{"formula": "polar orthorhombic (Pca21) ZrO2 with Gd on 3.12% of the cation sites, Sc on 3.12% of the cation sites and compensating vacancies on 1.56% of the O sites", "case": "stress-free, one quasi-random Zr30GdScO63 cell, uniform polarization reversal with oxygen crossing the cation planes, through Pbcm", "xc": "HSE06 on r2SCAN+rVV10 geometries", "remark": "not checked against measurements", "switching barrier [meV per formula unit]": 162.2}
{"formula": "La,Ga-codoped polar orthorhombic (Pca2_1) Hf0.5Zr0.5O2 with La on 6.25% and Ga on 6.25% of the cation sites and compensating vacancies on 3.12% of the O sites", "case": "0 GPa, one Hf14Zr14La2Ga2O62 quasirandom supercell, lowest of the unconstrained ferroelectric switching paths found, 32 formula units", "xc": "LDA", "remark": "not checked against measurements; the path passes a structure below both polar states", "switching barrier [meV per formula unit]": 13.6}
{"formula": "Pca2₁ ZrO2 with In on 6.25% and Ta on 6.25% of the cation sites", "case": "unstressed, one Zr28In2Ta2O64 SQS, uniform polarization inversion, SA-type oxygen displacement across the cation planes, Pbcm structure on the path", "xc": "LDA", "remark": "not checked against measurements", "switching barrier [meV per formula unit]": 128.4, "energy of the reversed state relative to the start, with the dopants left in place [meV per formula unit]": 0.5, "spontaneous polarization (half the charge switched along c) [μC/cm²]": 66.5}
{"formula": "Pca2₁ Hf0.5Zr0.5O2 with Ga on 3.12% and Ta on 3.12% of the cation sites", "case": "unstressed, one Hf15Zr15GaTaO64 SQS, uniform polarization inversion, polar → tetragonal → reversed polar", "xc": "LDA", "remark": "not checked against measurements", "switching barrier [meV per formula unit]": 42.7, "energy of the reversed state relative to the start, with the dopants left in place [meV per formula unit]": 0.5, "spontaneous polarization (half the charge switched along c) [μC/cm²]": 55.1}
{"formula": "polar orthorhombic (Pca21) ZrO2 with Sn on 3.12% of the cation sites", "case": "stress-free, one quasi-random Zr31SnO64 cell, uniform polarization reversal with the polar and spacer layers swapping roles", "xc": "r2SCAN+rVV10", "remark": "not checked against measurements; the band's highest image may be no saddle; another path to the same state is lower", "switching barrier [meV per formula unit]": 95.9}
{"formula": "wurtzite AlN doped with 16.7% Yb on the cation sites", "case": "0 GPa, one Al40Yb8N48 quasirandom supercell, lowest of the unconstrained ferroelectric switching paths found, 48 formula units", "xc": "r2SCAN", "remark": "not checked against measurements", "switching barrier [meV per formula unit]": 71.8}
{"formula": "Y,Sc-codoped polar orthorhombic (Pca2_1) ZrO2 with Y on 6.25% and Sc on 6.25% of the cation sites and compensating vacancies on 3.12% of the O sites", "case": "0 GPa, one Zr28Y2Sc2O62 quasirandom supercell, lowest of the unconstrained ferroelectric switching paths found, 32 formula units", "xc": "r2SCAN+rVV10", "remark": "not checked against measurements; a more distorted form of the stress-free polar phase is lower", "switching barrier [meV per formula unit]": 18.4}
{"formula": "polar orthorhombic (Pca21) ZrO2 with La on 3.12% of the cation sites and Ta on 3.12% of the cation sites", "case": "stress-free, one quasi-random Zr30LaTaO64 cell, uniform polarization reversal with the polar and spacer layers swapping roles", "xc": "r2SCAN+rVV10", "remark": "not checked against measurements; the saddle didn't fully converge; the band's highest image may be no saddle; another path to the same state is lower", "switching barrier [meV per formula unit]": 96.5}
{"formula": "polar o-Hf0.5Zr0.5O2 with 9.38% of the cations replaced by Cd and 4.69% of the O sites left vacant as compensation", "case": "0 GPa, one Zr15Hf14Cd3O61 quasirandom supercell, lowest of the unconstrained ferroelectric switching paths found, 32 formula units", "xc": "HSE06 on r2SCAN+rVV10 geometries", "remark": "not checked against measurements; the polar phase is strongly distorted; a more distorted form of the stress-free polar phase is lower; the saddle is unconfirmed", "switching barrier [meV per formula unit]": 77.4}
{"formula": "Pca2₁ HfO2", "case": "coherent (nucleation-free) switching through Pbcm, oxygen shifting across the cation planes, (111) film, +1% biaxial strain", "xc": "r2SCAN", "remark": "not checked against measurements", "switching barrier [meV per formula unit]": 190.9, "spontaneous polarization (half the charge switched along c) [μC/cm²]": 70.8}
{"formula": "wurtzite Ga0.75Sc0.25N doped with 2.08% Y on the cation sites", "case": "zero stress, single Ga35Sc12YN48 SQS, homogeneous polarization switching via the nonpolar h-BN-like phase", "xc": "r2SCAN", "remark": "not checked against measurements", "switching barrier [meV per formula unit]": 268.5, "energy of the reversed state relative to the start, with the dopants left in place [meV per formula unit]": 4.4}
{"formula": "polar o-Hf0.5Zr0.5O2 with 6.25% of the cations replaced by Co and 3.12% of the O sites left vacant as compensation", "case": "0 GPa, one Hf15Zr15Co2O62 quasirandom supercell, lowest of the unconstrained ferroelectric switching paths found, 32 formula units", "xc": "HSE06 on r2SCAN+rVV10 geometries", "remark": "not checked against measurements", "switching barrier [meV per formula unit]": 25.5}